Computed values

Calculations on Ru2RhAl3 (space group P4/mmm) with HSE06 yield an electronic DOS in a window of about ±0.4 eV centered on the Fermi energy of 0.410 states/eV per atom.

Calculations on a Se_O center (next to 1 Ir) in Ba2IrO4 (space group I4/mmm) (sublattice concentration 1/20) with TM yield an electronic DOS in a window of about ±0.4 eV centered on the Fermi energy of 0.505 states/eV per atom.

Calculations on N substituting for C (site 3 of 7) in Hf4Nb2TiC7 (space group Imm2) (1 in 14) with r2SCAN yield an electronic DOS in a window of about ±0.4 eV centered on the Fermi energy of 0.236 states/eV per atom.

With HSE12, we obtain for FeCo4Ni (space group P3m1) (remark: doubtful: the run may have ended in a false, metastable or unconverged electronic or spin state) an electronic DOS in a window of about ±0.2 eV centered on the Fermi energy of 0.369 states/eV per atom, a spin polarisation near the Fermi level of -45.62 % and a largest single-site spin moment (m_max) of 3.153 μB.

With WC, we obtain for a TiCuSb(001) slab (space group I4/mmm) (13.4 Å thick film) an electronic DOS in a window of about ±0.2 eV centered on the Fermi energy of 0.720 states/eV per atom.

Calculations on a Pb_Ag center (site 1 of 7) in Au3Ag7In2 (space group P3m1) (sublattice concentration 1/28) with r2SCAN+SOC (remark: doubtful: it includes the strain energy of another functional's geometry) yield a ΔE_sub of 0.31 eV.

Calculations on Mo substituting for Mg in MgAl2O4 (space group Cmcm) (1 in 6) with HSE06 yield a unit-cell edge length a of 2.795 Å, a b-axis lattice constant of 9.220 Å, a cell length c of 9.441 Å, an average of the 6 shortest interatomic distances from the doping site of 2.251 Å and a ΔV_atom/V_atom of 2.389 %.

Calculations on Cs2SnHg2Te4 (space group P-1) with HSE06 yield a calculated largest energy gap near the Fermi level of 0.687 eV and a calculated energy gap between occupied and unoccupied states of 0.687 eV.